Calculated properties

At the HSE06 level, a neutral zinc-on-cadmium antisite defect (site 3 of 4) in Cd4Zn2Se5Te (P3m1) (periodic cell with 36 atoms) shows an average outward displacement of the defect's nearest neighbors of -0.142 angstrom and a largest displacement magnitude among host-lattice atoms of 0.204 angstrom.
At the SG4 level, a neutral Ta vacancy in KBaTa2O6 (Fm-3m) (30-atom cell) shows an electronic density of states near the Fermi level (within about 0.4 eV) of 0.486 states/eV per atom.
At the SevenNet-l3i5 (machine-learned potential) level, a (1 1 0)-oriented surface of dimanganese arsenide (F-43m) (7.7 Å thick film) shows a γ_surf of 1.95 J/m2.
At the TASK level, a (0 0 1)-oriented surface of HfCoSi2 (Cmcm) (7.8 Å thick film) shows an electronic density of states near the Fermi level (within about 0.2 eV) of 0.436 states/eV per atom.
At the r²SCAN level, a phosphorus-for-selenium substitution (site 1 of 2) in Y4AsSe3 (I4/mmm) (substitution level 1/12) shows a substitutional energy of -0.02 eV.
According to PBEsol, a neutral vacancy on the magnesium sublattice (site 2 of 3) in Mg5MnS6 (C2/m) (36-atom host supercell, chemical potentials taken from the elemental phases) has a formation energy of 3.15 eV.
According to MS0, a (0 0 1)-oriented surface of FrSnTe3 (P-1) (7.1 Å thick film) has an electron affinity of 3.24 eV.
At the TASK level, a (10-10)-oriented surface of KRhSe2 (P-3m1) (9.9 Å thick film) shows a calculated bandgap energy of 0.69 eV.
According to HSE06, In8SeS3 (Cm) has a formation enthalpy of -0.32 eV atom⁻¹.
At the PBEsol level, a neutral helium interstitial defect in Y2HfP3 (P-3m1) (24-atom host supercell, chemical potentials taken from the elemental phases) shows a formation energy of 2.25 eV.
At the HSE06+D3 level, TiS2I2 (C2/m) shows a volume of 29.3 Å³/atom.
At the HSE06 level, a neutral carbon-on-silicon antisite defect (site 4 of 4) in TaSi2C3 (Cm) (periodic cell with 36 atoms) shows an electronic density of states near the Fermi level (within about 0.4 eV) of 0.163 states/eV per atom.
According to r²SCAN, a 2D sheet of TiNbMoS6 has a formation enthalpy of -1.10 eV atom⁻¹.
According to PET-OMAD-S (machine-learned potential), Hf6SnC (R-3) (remark: without LO-TO splitting) has a highest Γ-point phonon frequency of 602 1/cm.
According to r²SCAN, SrIrCoB2 (I-4m2) has an electronic density of states near the Fermi level (within about 0.2 eV) of 0.198 states/eV per atom.
At the PBEsol+DMFT level, IrRhCoNi (R3m) shows a long-time d-shell moment in the paramagnet (maximum over sites) of 0.761 μ_B, a highest instantaneous on-site magnetic moment of the d electrons of 1.632 μ_B and an effective mass enhancement of 1.869.
At the r2SCAN+D3(BJ) level, Pd3Nb6S16Br2 (Cm) (short dopant–dopant distance) shows an a-axis length of 12.06 angstrom, a lattice parameter b of 9.885 angstrom, a c of 10.10 angstrom and a shortest Br–Br distance of 3.121 angstrom.
According to PET-OMAD-S (machine-learned potential), CaRuP (P4/nmm) has a Hill shear modulus of 60.24 GPa, an aggregate Young's modulus Y (VRH) of 145.9 GPa, an elastic constant C11 of 216.7 GPa, an elastic constant C12 of 56.94 GPa, an elastic constant C13 of 48.64 GPa and an elastic constant C33 of 88.45 GPa.
At the HSE06 level, Ca2CoTeO6 (P21/c) shows a calculated bandgap energy of 3.58 eV.
According to optPBE-vdW, palladium ditelluride (P-3m1) has an electronic density of states near the Fermi level (within about 0.4 eV) of 0.525 states/eV per atom.
At the r²SCAN level, a neutral vacancy on the selenium sublattice (8-fold site) in CsCu4Se3 (P4/mmm) (periodic cell with 32 atoms) shows an average outward displacement of the defect's nearest neighbors of -0.454 angstrom and a largest displacement magnitude among host-lattice atoms of 0.961 angstrom.
At the PBEsol level, Sc3Ru3BP2 (P-62m) shows an electronic density of states near the Fermi level (within about 0.2 eV) of 0.232 states/eV per atom, a Hill shear modulus of 117.5 GPa, an aggregate Young's modulus Y (VRH) of 292.6 GPa, an elastic constant C11 of 372.5 GPa, an elastic constant C12 of 121.6 GPa and an elastic constant C13 of 126.5 GPa.
At the MGGAC level, a neutral vacancy on the hafnium sublattice in Mg3HfPd4 (I4/mmm) (periodic cell with 32 atoms) shows an electronic density of states near the Fermi level (within about 0.4 eV) of 0.482 states/eV per atom.
At the r2SCAN+SOC level, Pd2CuIn4 (R-3m) shows a calculated bandgap energy of 0.00 eV.